Calculated properties

| Compound | Symmetry | System | Method | Remark | Result |
|---|---|---|---|---|---|
| Ba2MgMoO6 | Fm-3m | K on Ba's site, in the growth that favours it most | r2SCAN with HSE06 band edges | - | formation energy with Fermi level at valence band top (charge -1) 2.66 eV |
| Ba3W2O9 | R-3c, no. 167 | Pm_Ba center, in the growth limit that most favours this defect | r2SCAN with HSE06 band edges | - | formation energy with Fermi level at valence band top (charge +1) -1.92 eV; formation energy with Fermi level at valence band top (charge 0) 1.94 eV; formation energy with Fermi level at valence band top (charge -1) 6.30 eV |
| SrGa2O4 | P21 | V on Ga's site, site 2a at 0.22 0.67 0.72, in the growth that favours it most | r2SCAN with HSE06 band edges | further charges may be stable | formation energy with Fermi level at valence band top (charge +2) -5.32 eV; formation energy with Fermi level at valence band top (charge +1) -2.67 eV; formation energy with Fermi level at valence band top (charge 0) 1.17 eV |
| Ba4Zr3O10 | I4/mmm | Cl on O's site, site 4e at 0 0 0.21, in the growth that favours it most | r2SCAN with HSE06 band edges | further charges may be stable | formation energy with Fermi level at valence band top (charge 0) 1.99 eV |
| CdPtGeO5 | C2/c, no. 15 | Al_Ge center, μi fixed by the host's decomposition phases | r2SCAN with HSE06 band edges | - | formation energy with Fermi level at valence band top (charge 0) 1.23 eV; formation energy with Fermi level at valence band top (charge -1) 1.39 eV |
| Ba2GaGeN | P2_1/m, no. 11 | Ge_Ga center, in the growth limit that most favours this defect | r2SCAN+rVV10 with HSE06 band edges | further charges may be stable | formation energy with Fermi level at valence band top (charge +1) -0.07 eV; formation energy with Fermi level at valence band top (charge 0) 0.30 eV |
| lanthanum dititanate (La2Ti2O7) | P2_1, no. 4 | Zr_La center, 2a position (0.28, 0.1, 0.61), optimal growth conditions for forming this defect | r2SCAN with HSE06 band edges | - | formation energy with Fermi level at valence band top (charge +1) -2.99 eV |
| BaSi4O9 | P321 | interstitial O, in the growth that favours it most | r2SCAN with HSE06 band edges | - | formation energy with Fermi level at valence band top (charge +2) 0.90 eV |
| kyanite (Al2SiO5) | - | Ti_Al center, 2i site, fractional coordinates 0.45, 0.7, 0.7, growth regime where this defect forms most readily | r2SCAN with HSE06 band edges | - | formation energy with Fermi level at valence band top (charge 0) 0.54 eV |
| Al5C3N | P6_3mc, no. 186 | N_C center, 2a position (0, 0, 0.1), optimal growth conditions for forming this defect | r2SCAN with HSE06 band edges | further charges may be stable | formation energy with Fermi level at valence band top (charge +1) -1.14 eV |
| brookite titanium(IV) oxide | - | C_O center, Wyckoff position 8c at (0.18, 0.51, 0.35), growth conditions giving the defect its lowest formation energy | r2SCAN with HSE06 band edges | further charges may be stable | formation energy with Fermi level at valence band top (charge +2) -1.77 eV |
| pyrite-type SnO2 | Pa-3 | Cl on O's site, in the growth that favours it most | r2SCAN with HSE06 band edges | further charges may be stable | formation energy with Fermi level at valence band top (charge +1) -0.22 eV |
| BiGaTeO6 | P312, no. 149 | Sn_Bi center, in the growth limit that most favours this defect | r2SCAN with HSE06 band edges | further charges may be stable | formation energy with Fermi level at valence band top (charge +1) 0.06 eV |
| high-temperature clinoenstatite (magnesium metasilicate) | C2/c, no. 15 | Si_Mg center, at (0, 0.1, 0.25), Wyckoff 4e, for the growth condition that minimizes the defect's E_f | r2SCAN with HSE06 band edges | further charges may be stable | formation energy with Fermi level at valence band top (charge +1) -0.58 eV |
| IGZO (ZnInGaO4) | R3m, no. 160 | Li_Zn center, in the growth limit that most favours this defect | r2SCAN with HSE06 band edges | - | formation energy with Fermi level at valence band top (charge +2) 0.88 eV |
| alpha-magnesium orthogermanate | - | Sb_Ge center, in the growth limit that most favours this defect | r2SCAN with HSE06 band edges | - | formation energy with Fermi level at valence band top (charge +1) -1.36 eV; formation energy with Fermi level at valence band top (charge 0) 2.28 eV; formation energy with Fermi level at valence band top (charge -1) 6.65 eV |